DFT results

r2SCAN+rVV10 predicts that a shorted capacitor of wurtzite Al0.67Sc0.33N (0001) on Pt(111) and under Au(111) (8 cation planes thick, ordered alloy with zigzag chains of the rarer cation, fcc Pt and fcc Au strained to fit the film, abrupt single-domain model, polarized away from the top interface) (remark: not checked against measurements) has an out-of-plane polarization in the film's middle as a share of the bulk's of 99 %.

r2SCAN+rVV10 predicts that an orthorhombic (Pca2_1) Hf0.5Zr0.5O2(001) ferroelectric capacitor with N-terminated TiN(111) electrodes at zero bias (8 cation monolayers, ordered alloy, rock-salt TiN coherently strained to the film, ideal abrupt single-domain model, polarization with respect to cubic fluorite (Fm-3m), O-deficient top interface with 1/2 O missing per outermost cation, P toward the top interface) (remark: not checked against measurements; an electrode reconstructed) has an out-of-plane polarization in the film's middle as a share of the bulk's of 109 %.

r2SCAN+rVV10 gives a wurtzite-phase Al0.75Y0.25N(0001) layer between two nickel (111) contacts held at the same potential (8 cation monolayers, chemically ordered with zigzag rows of the minor cation, single-domain state, abrupt contacts to fcc Ni strained onto the film) (remark: not checked against measurements) an out-of-plane polarization in the film's middle as a share of the bulk's of 101 %.

r2SCAN+rVV10 gives an orthorhombic (Pca2_1) ZrO2(001) ferroelectric capacitor with Ti-terminated TiN(111) electrodes at zero bias (8 cation planes thick, rock-salt TiN strained to fit the film, abrupt single-domain model, polarization counted from cubic fluorite, with 1/2 F added for each outermost cation at its top interface, polarized toward the top interface) (remark: not checked against measurements) an out-of-plane polarization in the film's middle as a share of the bulk's of 97 %.

r2SCAN+rVV10 predicts that a shorted capacitor of tetragonal (P4mm) KNbO3 (001) between Fe(001) electrodes (17 cation planes thick, ending in KO, bcc Fe strained to fit the film, abrupt single-domain model) (remark: not checked against measurements; carriers spilled into the film in r2SCAN+rVV10, so barriers and fields reflect a pinned band edge, not the interface) has an out-of-plane polarization in the film's middle as a share of the bulk's of 63 %.

r2SCAN+rVV10 gives a shorted capacitor of polar (Pca21) Hf0.5Zr0.5O2 (111) between Pt(111) electrodes (6 cation planes thick, ordered alloy, fcc Pt strained to fit the film, abrupt single-domain model, polarization counted from cubic fluorite, with W in place of all the outermost cations and 1 O added for each outermost cation at its top interface, polarized toward the top interface) (remark: not checked against measurements; an electrode reconstructed; the film became distorted at an interface) an out-of-plane polarization in the film's middle as a share of the bulk's of 74 %.

r2SCAN+rVV10 predicts that a shorted capacitor of wurtzite ZnO (0001) between N-ended VN(111) electrodes (8 cation planes thick, rock-salt VN strained to fit the film, abrupt single-domain model) (remark: not checked against measurements; an electrode reconstructed; a band edge is near the Fermi level in r2SCAN+rVV10, so carriers may spill into the film) has an out-of-plane polarization in the film's middle as a share of the bulk's of 97 %.

r2SCAN+rVV10 predicts that WZ ZnO(0001) between Mo-terminated MoN(0001) plates with no voltage across them (8 cation planes thick, NiAs-type MoN strained to fit the film, single domain) (remark: not checked against measurements; an interface reacted; a band edge is near the Fermi level in r2SCAN+rVV10, so carriers may spill into the film) has an out-of-plane polarization in the film's middle as a share of the bulk's of 99 %.